LC-ωPBE-D3(BJ)/SMD//B3LYP-D4 run on aqueous-phase reaction of Zn(OH)(OSn(OH)₃)(H₂O)₂ with HF to give Sn(OH)₄ and ZnF(OH)(H₂O)₂, pure water as a continuum only, non-dissociated solutes at 1 mol/L (remark: checked against only a few measurements; the continuum hydrates HF too weakly) finished: ΔG of reaction (25 °C) = -56.8 kJ/mol
ωB97X-D3(BJ) run on gaseous GaMe2(GeH3)⁺, doublet, cation of: (germyl)dimethylgallium finished: central atom–ligand distance d(Ga–C) = 1.929 angstrom, distance between Ga and Ge = 2.757 angstrom, carbon–gallium–carbon angle = 155 deg, smallest C–Ga–Ge bond angle = 102 deg, largest angle subtended at Ga by C and Ge = 103 deg
B2GP-PLYP-D3(BJ)//ωB97X-D3(BJ) run on reaction TiH₃Cl(g) + e⁻ → TiH₂Cl(g) + H⁻(g) (remark: not checked against measurements) finished: 0 K thermochemical threshold energy = 1.74 eV
harmonic transition-state theory on optB88-vdW//rev-vdW-DF2 run on breakdown of Mo(CH₃)Cl₄ already adsorbed on molybdenum (321) into MoCl₄* and CH₃* (remark: the same calculation in rev-vdW-DF2 missed its lab check on barriers; only an estimate, as no saddle converged) finished: log10 kf(200 °C) in s⁻¹ = 9.4, log10 kf(300 °C) in s⁻¹ = 10.0, log10 kf(400 °C) in s⁻¹ = 10.4, base-10 logarithm of the per-site reverse rate constant in s⁻¹ at 300 °C and unit coverages = -0.7
DFT-HSE06 run on 4H-silicon carbide, W_Si defect, at the k site of Si, total magnetic moment 1 μ_B for q = +1 and 2 μ_B for q = 0 finished: trap level Et − Ev (+/0) = 1.69 eV, trap depth Ec − Et (+/0) = 1.45 eV; vs measured: SiC (4H, P63mc): defect level below the conduction band 1.45 eV (for W, deep donor (+/0), approximate optical photoionization threshold, photo-induced absorption threshold)
r²SCAN-D4//ωB97X-D3(BJ) run on gas-phase reaction CH3C(O)OH + Si(OH)3(Si(OH)3) → SiH(OH)3 + Si(OH)3(OC(O)(CH3)), second reactant: a molecular model of an oxygen vacancy, which is an Si-Si bond; surface modeled: silica (remark: not checked against measurements) finished: ΔH‡(298 K) relative to separated reactants on the singlet surface = 87.5 kJ/mol
RPBE//rev-vdW-DF2 run on RuO₂(a) → RuO(a) + O(a) on the Al-terminated (100) face of RuAl (remark: this method puts whole depositions too far uphill) finished: ΔE_rxn (species adsorbed separately) = 0.15 eV
PBEsol ΔSCF on HSE06 geometries run on SiO2 on relaxed Si0.75Ge0.25(001), Ge atom (bonded to 3 Si at 2.42 to 2.43 Å and 1 Ge at 2.47 Å; 2.3 Å into the Si0.75Ge0.25 from the interface) in a stack (remark: atoms' shifts narrowly missed their lab check; one small model of the interface; the alloy is an ordered stand-in) finished: ΔBE(Ge 2p) vs. the Si₀.₇₅Ge₀.₂₅ interior mean = 0.03 eV, germanium 2p binding energy shift excluding final-state effects, measured from the average line inside the Si₀.₇₅Ge₀.₂₅ = -0.03 eV, ΔBE(Ge 2p) from final-state screening (vs. Si₀.₇₅Ge₀.₂₅ interior average) = 0.06 eV
HSE06 on r²SCAN geometries run on reduced-density amorphous InGaZnO₄ (ρ = 5.53 g cm⁻³), O atom (bonded to 3 In and 1 Zn; 3.12 Å from the defect) at interstitial H (charge -1; as a hydroxyl; nearest metals In at 2.5 Å, Ga at 2.6 Å, In at 2.8 Å, In at 2.8 Å and Zn at 2.9 Å) (remark: such values missed their lab check; a learned potential made the glass; it may ionize in a larger cell; metals trap two of the electrons, and in HSE06 such forms are almost never as stable as charge +1) finished: C_Q(¹⁷O) = 2.69 MHz
DFT (LDA) run on wurtzite Zn₀.₆₇Mg₀.₃₃O doped with Y (4.17% of cation sites), charge-compensated by cation vacancies (2.08% of cation sites), 0 GPa, Zn₂₉Mg₁₆Y₂O₄₈ quasirandom supercell, single configuration (remark: not checked against measurements) finished: ε⊥^S (static, E ⊥ c) = 7.62, static dielectric tensor component ε33 at fixed strain = 9.63
TASK run on interstitial O near the interface of amorphous Al2O3 on amorphous InGaZn4O7, 2.3 Å into the amorphous Al2O3 from interface 2, bonded to 3 Al at charge 0, bonded to 3 Al at charge -2 (remark: one site in one model; a metastable level in HSE06; the defect moves or rebonds away from this site; not converged with the cell's size; the same calculation in HSE06 missed its lab check) finished: ε(0/-1) − E_VBM, a-InGaZn₄O₇ = 0.68 eV, ε(-1/-2) − E_VBM, a-InGaZn₄O₇ = 0.41 eV
LAK on r²SCAN geometries run on amorphous In-Ga-Zn oxide (In:Ga:Zn = 1:4:1), O atom (bonded to 2 In and 2 Ga; 3.52 Å from the defect) at interstitial H (charge +1; as a hydroxyl; nearest metals Ga at 2.4 Å, Ga at 2.5 Å, Ga at 2.6 Å, Ga at 2.6 Å and In at 2.7 Å) (remark: such values missed their lab check; a learned potential made the glass) finished: C_Q(¹⁷O) = 1.92 MHz
DFT-HSE06 run on potassium ad-atom on a single freestanding sheet of 2H-phase MoTe₂ (remark: the defect holds the carrier little better than the perfect sheet does; a charge is only barely stable; such values missed their lab check) finished: trap level Et − Ev (0/-) = 1.56 eV, trap depth Ec − Et (0/-) = 0.01 eV, (0/-1) charge transition level relative to the vacuum level = -3.65 eV
RPBE//rev-vdW-DF2 run on SiHCH₃ adsorbate on the Co/Si-terminated CoSi(100) facet (remark: the same calculation in rev-vdW-DF2 missed its lab check; some starts fell apart, so it may be short-lived) finished: formation energy E_f with respect to gaseous CH₄, SiH₄ and H₂ = -0.18 eV
ωB97M-V//ωB97X-D3(BJ) run on SH⁻ + Ti(SH)₂ fragmentation channel in DEA to gaseous Ti(SH)₃ (remark: not checked against measurements) finished: 0 K thermochemical threshold energy = 1.01 eV
rev-vdW-DF2 run on the reaction acac* + O* → CH3C(O)CHC(CH2)O* + OH* on Pt(111), acac: acetylacetonate (remark: this method missed its lab check; the barrier may be too low, as DFT didn't follow the whole path) finished: transition-state energy relative to the separately adsorbed reactants = 0.92 eV
r²SCAN ΔSCF on r²SCAN+rVV10 geometries run on bare α-Al2O3(0001), O atom (bonded to 2 H, and to Al of the surface) of intact adsorbed H2O, coverage 0.73 per nm² (remark: not checked against measurements) finished: O 1s binding energy shift relative to O bonded to 2 H in gas-phase H₂O = 1.14 eV, initial-state component of the O 1s binding energy shift with respect to O coordinated by 2 H atoms in gaseous H₂O = 2.68 eV, final-state term of ΔBE(O 1s) vs. gas-phase H₂O (reference O bonded to 2 H) = -1.54 eV
r²SCAN-D4//ωB97X-D3(BJ) run on gas-phase reaction MoF6 + Si(NH2)(OSiH3)3 → Mo(NH2)F5 + SiF(OSiH3)3, second reactant: a molecular model of an amino group on oxide; surface modeled: silicon oxynitride (remark: not checked against measurements) finished: ΔH‡(298 K) relative to separated reactants on the singlet surface = 12.3 kJ/mol
ωB97M-V//r²SCAN+rVV10 run on PH₃/a-SiO₂ (2.1 OSiMe3 nm⁻², 2.1 OH nm⁻²), adsorbed as the whole molecule, 0.69 per square nanometre (remark: not checked against measurements; one small patch, and a learned potential made the glass; the surface is metastable, as it has a lower form) finished: electronic adsorption energy ΔE_ads, exothermic negative = -0.30 eV
r²SCAN+rVV10 run on isolated AlN(0001) slab of 6 cation planes built from the P6_3mc wurtzite phase, 2×2 cell, adsorbates: NH₂⁻ (positive face) and H⁺ (negative face), coverage 2 per 33 Å² on each face (remark: not checked against measurements) finished: mean M–(μ_4-N) bond distance on the face with positive bound charge = 1.90 angstrom, mean Bader charge of 4-coordinate nitrogen at the positively polarised face = -2.41 e, mean M–(μ_1-NH₂) distance on the P+ side = 1.84 angstrom, mean Bader charge of NH₂ ligands bound to 1 cation on the face at the positive end of the polarization = -0.82 e, mean metal–NH₂ distance for NH₂ bonded to 2 metal atoms at the positive polar face = 2.04 angstrom, mean Bader charge of μ_2-NH₂ on the face at the positive end of the polarization = -0.85 e
rev-vdW-DF2 run on reaction of IrF* with H* to form Ir* and HF* on Si-terminated IrSi(011) (cell with b < a < c) (remark: this method puts whole depositions too far uphill) finished: ΔE_rxn (species adsorbed separately) = 0.61 eV
DFT-r2SCAN run on amorphous Ga2O3, O atom (bonded to 3 Ga; 3.01 Å from the defect) (the higher in coupling of 2 such) at an O vacancy holding two H (charge 0; as two H on metals; the missing O was bonded to 3 Ga; nearest metals Ga at 1.8 Å, Ga at 1.8 Å, Ga at 2.5 Å, Ga at 3.1 Å and Ga at 3.5 Å) (remark: such values missed their lab check; a learned potential made the glass) finished: C_Q(¹⁷O) = 6.22 MHz, quadrupolar asymmetry = 0.56
ωB97M-V//ωB97X-D3(BJ) run on gaseous Rh(PF3)2 finished: lowest-energy spin multiplicity = 2
RPBE + transition-state theory with r²SCAN vibrations run on Al8Mo3 (C2/m), 0.2 at.% excess Mo, cell with β = 101° (remark: the same calculation in r2SCAN missed its lab check on diffusion in compounds; a lower path may exist) finished: diffusion activation energy Q of Al along [010] for net transport, not tracer diffusion, at 300 °C = 2.17 eV, log₁₀(Db / cm² s⁻¹) for net Al transport at 100 °C (non-tracer) = -31.5, log₁₀(Db / cm² s⁻¹) for net Al transport at 300 °C (non-tracer) = -21.3, log₁₀(Db / cm² s⁻¹) for net Al transport at 400 °C (non-tracer) = -18.5
LAK + defect scattering theory run on Ru2Al3 (I4/mmm), interstitial N (remark: not checked against measurements) finished: direction-averaged residual resistivity per atomic percent in the dilute limit = 41.4 μΩ cm per at.%
ωB97M-V/SMD//B3LYP-D4 with no outer waters run on aqueous conversion of [Cu(C3H5O3)(H2O)4]⁺ (octahedral, doublet, ligand bound by 1 alcohol OH and 1 carboxyl O, protonated at coordinated alcohol O) to [Cu(C3H5O3)(H2O)3]⁺ (square pyramidal, doublet, ligand bound by 1 alcohol OH and 1 carboxyl O, protonated at coordinated alcohol O), balanced by liquid water; ligand, in any protonation state: L-lactate (remark: not checked against measurements) finished: standard Gibbs free energy change at 25 °C = 1.4 kJ/mol
DFT-HSE06 run on wurtzite Al₀.₇₅Sc₀.₂₅N with 12.5% Zn on the cation sublattice compensated by V_N on 4.17% of N sites, unstressed single-domain crystal, disorder represented by a single Al₃₀Sc₁₂Zn₆N₄₆ quasirandom cell (remark: not checked against measurements) finished: stiffness coefficient C11 = 274 GPa, stiffness coefficient C12 = 131 GPa, stiffness coefficient C13 = 112 GPa, stiffness coefficient C33 = 203 GPa, stiffness coefficient C44 = 93 GPa
CCSD(T)//ωB97X-D3(BJ) run on gas-phase ion-pair formation e⁻ + AlHMe → AlH⁺ + CH3⁻ + e⁻ (remark: not checked against measurements) finished: 0 K thermochemical threshold energy = 10.14 eV
detailed balance with unit sticking on rev-vdW-DF2 run on O₃ on Ru(101̄5) (remark: this method missed its lab check on binding energies; some starts fell apart, so it may be short-lived) finished: log10(k_des/s⁻¹) at 200 °C = -26.2, log10(k_des/s⁻¹) at 300 °C = -18.9, log10(k_des/s⁻¹) at 400 °C = -13.8
r²SCAN+rVV10 run on Si(nPr)(OMe)3 adsorbed on TiN(111), with a full layer of NH in the places of the next N, adsorbed as the whole molecule, 0.68 per square nanometre (remark: an idealized termination) finished: surface distortion energy = 0.04 eV, deformation energy of the adsorbate = 0.01 eV, interaction energy of the strained adsorbate and surface in the distortion/interaction analysis = -0.81 eV, dispersion component of the adsorption energy from the nonlocal correlation functional = -0.56 eV
DFT-r2SCAN run on θ-CuAl₂ with Cu substituted on Al sites at the (101)[010] symmetric tilt grain boundary, on an Al site 1.8 Å from the boundary plane, one antisite atom per 0.92 nm² (remark: not checked against measurements; a lower structure of the clean boundary exists) finished: solute binding energy relative to a substitutional site in bulk CuAl₂, negative if bound = -0.12 eV
a collision-limit estimate on ωB97M(2)//PBE0-D3(BJ) run on gas-phase reaction Zr(NMe2)3(NEt2) → Zr(NMe2)2(NEt2) + NMe2 (remark: not checked against measurements) finished: log10 k∞ (s⁻¹), upper bound, 200 °C = -21.4, log10 k∞ (s⁻¹), upper bound, 300 °C = -14.2, log10 k∞ (s⁻¹), upper bound, 400 °C = -9.1